{"compound": "bare Cu(111) slab", "system": "inhibitor layer of acetylacetone (enol) (bound by Hacac → C5H7O2* + ½ H2), supercell area of 1.48 nm²", "method": "r2SCAN+rVV10", "remark": "this method missed its lab check on layers' densities and losses", "saturation coverage, until sites run out or further molecules gain over 0.5 eV less than the first [molecules per nm²]": 2.7}
{"compound": "the aqueous equilibrium [NbO(C3H2O4)(OH)(H2O)2] ⇌ [NbO(C3H2O4)(OH)2(H2O)]⁻ + H⁺", "system": "ligand, in any protonation state: malonate", "method": "PBE0-D3(BJ)/SMD//B3LYP-D4 with 12 explicit outer waters", "remark": "the same calculation in ωB97M-V/SMD missed its lab check; the method's mean absolute error on like measurements is 2.2 log units", "pKa (25 °C)": 1.1}
{"compound": "intermediate in the aqueous cleavage of the Si-Si bond of SiH-Si under the dimer of a nine-atom cage cut from Si(100) and capped with H (a cluster model of silicon) by HF2⁻", "system": "3 further explicit waters, etchant at 1 mol/L, direct path with no adduct; at this point: with the bond broken and a new group on the center", "method": "ωB97M-V/SMD//B3LYP-D4", "WBI of the Si–Si bond to the leaving group": 0.05, "IAO-derived charge of the silicon center [e]": 0.72, "IAO atomic charge on the departing Si atom [e]": -0.26, "Si–F Wiberg index for the newly created bond": 0.55}
{"compound": "α-cristobalite SiO2 (101) with silanol number αOH = 4.9 nm⁻² (single silanols)", "system": "C atom (in C13H17HfO4; bonded to 3 C and Hf) of the adsorbed product of the step O-Hf(MeCp)2(OMe)* + O3 → O-Hf(MeCp)(OMe)(MeCpO3)* (earlier: Hf(MeCp)2Me(OMe) binds at O-H and loses Me as CH4), surface concentration Γ = 0.61 nm⁻²", "method": "HSE06 ΔSCF on r2SCAN+rVV10 geometries", "remark": "not checked against measurements; the product may have lower forms", "core-level C 1s binding-energy shift (relative to C bonded to 3 C and Hf in gaseous Hf(MeCp)2Me(OMe)) [eV]": 0.59}
{"compound": "Ga-doped wurtzite Al0.67Sc0.33N with Ga on 16.7% of cation sites", "system": "(0001) thin film under 0% biaxial strain, one quasirandom Al24Sc16Ga8N48 supercell", "method": "r2SCAN", "remark": "the same calculation in r2SCAN+rVV10 missed its lab check", "kt2 (electromechanical coupling) [%]": 16.4}
{"compound": "Mg-doped wurtzite ZnO with Mg on 16.7% of cation sites", "system": "(0001) film, equibiaxial strain 0%, one SQS realization (Zn40Mg8O48), lowest unconstrained path found for polarization switching in 48 f.u.", "method": "r2SCAN+rVV10", "remark": "not checked against measurements", "ferroelectric switching barrier [meV per formula unit]": 64.1}
{"compound": "Cl substituting for Al at the Σ3 (111)[1-10] symmetric tilt grain boundary in CsCl-type RuAl", "system": "substituting on the most open Al site, one solute atom per 0.62 nm²", "method": "r2SCAN", "remark": "not checked against measurements", "segregation energy relative to a substitutional site in bulk RuAl (negative = favorable segregation) [eV]": -0.58}
{"compound": "amorphous In-Ga-Zn-O (In:Ga:Zn = 3:1:2)", "system": "O atom (bonded to 2 In and 1 Ga; 2.71 Å from the defect) at an O vacancy holding two H (charge 0; as two H on metals; the missing O was bonded to 2 In and 1 Ga; nearest metals In at 1.8 Å, Ga at 2.1 Å, In at 2.4 Å, Ga at 3.1 Å and Zn at 3.4 Å)", "method": "HSE06 on r2SCAN geometries", "remark": "such values missed their lab check; a learned potential made the glass; includes a lasting rearrangement of the glass", "nuclear quadrupole coupling constant C_Q of ¹⁷O [MHz]": 5.75}
{"compound": "YAl3N4", "space_group": "Cm", "system": "interstitial Ru, an ordered alloy", "method": "r2SCAN", "remark": "a lower state may be missing; the spin is unsure", "number of unpaired electrons in the 0 charge state": 2, "number of unpaired electrons in the -1 charge state": 1, "number of unpaired electrons in the -2 charge state": 0.0, "m_loc(Ru), q = 0, PAW-sphere projection [μB]": 1.51, "m_loc(Ru), q = -1, PAW-sphere projection [μB]": 0.85}
{"compound": "the gas-phase abstraction CuI + CH3 → Cu + CH3I", "method": "transition-state theory with Eckart tunneling on ωB97M-V//ωB97X-D3(BJ)", "remark": "not checked against measurements", "log10 k at 100 °C (high-pressure limit, k in cm³ molecule⁻¹ s⁻¹)": -17.9, "log10 k at 200 °C (high-pressure limit, k in cm³ molecule⁻¹ s⁻¹)": -16.8, "log10 k at 300 °C (high-pressure limit, k in cm³ molecule⁻¹ s⁻¹)": -16.1, "log10 k at 400 °C (high-pressure limit, k in cm³ molecule⁻¹ s⁻¹)": -15.6}
{"compound": "reaction W((CH3)3CN)(N(CH3)2)2* → W((CH3)3CN)(N(CH3)2)* + N(CH3)2* on W(110)", "method": "RPBE//rev-vdW-DF2", "activation energy (Ea) relative to the adsorbed reactant state [eV]": 1.02}
{"compound": "additional Ru atom in F-doped silica glass (SiOF) with 7% F", "system": "charge: +1, configurational average over supercells", "method": "r2SCAN+rVV10 on r2SCAN geometries", "remark": "not checked against measurements; the glass is a bond-switching model", "effective migration barrier over 10 Å, measured from the lowest site [eV]": 0.53}
{"compound": "AlEt3 adsorbed on Si(100)-(2×1), with one OH and one H on each dimer, and every OH on the same side of the row", "system": "coverage 0.85 × 10¹⁴ cm⁻², molecular state", "method": "RPBE-D3//r2SCAN+rVV10", "remark": "not checked against measurements; counts from the monomer, though the vapour can be largely dimers", "adsorption energy (negative if bound) [eV]": -1.16}
{"compound": "gas-phase reaction e + TaH2F → TaH2 + F⁺ + 2e", "method": "ωB97M-V//ωB97X-D3(BJ)", "remark": "not checked against measurements; a ground state's spin is unsure", "reaction threshold energy from thermochemistry at 0 K [eV]": 24.33}
{"compound": "zirconium", "space_group": "P6_3/mmc", "system": "Fe substituting for Zr at the I2 intrinsic stacking fault on (0001)", "method": "RPBE on r2SCAN geometries", "remark": "not checked against measurements", "segregation energy at the site closest to the fault plane (negative = bound) [eV]": -0.080, "segregation energy at the lowest-energy site near the fault (negative = bound) [eV]": -0.108}
{"compound": "zinc-blende GaAs", "space_group": "F-43m", "system": "B on Ga's site next to interstitial H, in its lowest form at each charge", "method": "DD-r2SCAN", "V_rel (q = -1, EF = VBM) [Å^3]": -12.1, "charge-state -1 relaxation volume, Fermi level pinned to the conduction band edge [Å^3]": -30.2, "strain derivative of the defect formation energy, dE_f/dε, for biaxial tension in the (001) plane, q = -1, EF at the VBM [meV/%]": 65, "rate of change of the formation energy with uniaxial-stress tensile strain along [110], q = -1, Fermi energy at the valence band edge, lowest value over orientations [meV/%]": -1, "max ∂E_form/∂ε for [110] uniaxial stress, tension positive, maximum taken over orientations, charge state q = -1, εF = VBM [meV/%]": 65}